DFT results

crystal; symmetry; functional; formation energy [eV/atom]
hexagonal GdFe3Si2; P6/mmm, hexagonal; r2SCAN; -0.41